First-principles data

crystal & space group & case & functional & computed VBM–CBM gap [eV] \\
\hline
InGa2Al3As4Sb2 & No. 8 & - & HISS & 1.19 \\
GaAl2BN4 & No. 82 & at 3 GPa & LDA & 3.05 \\
B19 TiPt & - & applied [100]–[010] shear of +3.38% & HSE06 & 0.00 \\
Cs2Sr2PBi & P4mm & - & r2SCAN+D3(BJ)+SOC & 1.08 \\